Calculated properties

According to harmonic transition-state theory on r²SCAN+rVV10//rev-vdW-DF2, the reaction BHN(CH3)2* → BN(CH3)2* + H* on Mo(110) (remark: the same calculation in rev-vdW-DF2 missed its lab check on barriers) has a log10 of the forward rate constant in s⁻¹ (200 °C) of 10.7, a log10 of the forward rate constant in s⁻¹ (300 °C) of 11.1, a log10 of the forward rate constant in s⁻¹ (400 °C) of 11.5 and a log10 of the backward rate constant in s⁻¹ (300 °C, per site at unit coverages) of 9.8.

According to harmonic transition-state theory on optB88-vdW//rev-vdW-DF2, the reaction CHCO* → CH* + CO* on Ru(10-15) (remark: the same calculation in rev-vdW-DF2 missed its lab check on barriers) has a log10 of the forward rate constant in s⁻¹ (200 °C) of 7.6, a log10 of the forward rate constant in s⁻¹ (300 °C) of 8.7, a log10 of the forward rate constant in s⁻¹ (400 °C) of 9.5 and a log10 of the backward rate constant in s⁻¹ (300 °C, per site at unit coverages) of 2.0.

According to harmonic transition-state theory on RPBE//rev-vdW-DF2, the reaction Rh(acac)(CO)2* + O* → Rh(CO)2* + CH3C(O)2CHC(CH3)O* on Rh(111) precovered with 5.1 O per nm² (1.57 nm² cell, acac: acetylacetonate) (remark: the barrier may be too low, as DFT didn't follow the whole path; DFT didn't follow the whole path; may be too fast, as any rise to the separated fragments isn't counted) has a log10 of the forward rate constant in s⁻¹ (200 °C, per site at unit coverages) of -5.4, a log10 of the forward rate constant in s⁻¹ (300 °C, per site at unit coverages) of -2.1 and a log10 of the forward rate constant in s⁻¹ (400 °C, per site at unit coverages) of 0.2.

According to harmonic transition-state theory on optB88-vdW//rev-vdW-DF2, AlI4* → AlI3* + I* on the Al-terminated θ-CuAl2(001) surface (remark: the same calculation in rev-vdW-DF2 missed its lab check on barriers; an adsorbate has partly split) has a log10 of the forward rate constant in s⁻¹ (200 °C) of 10.9, a log10 of the forward rate constant in s⁻¹ (300 °C) of 11.1 and a log10 of the forward rate constant in s⁻¹ (400 °C) of 11.2.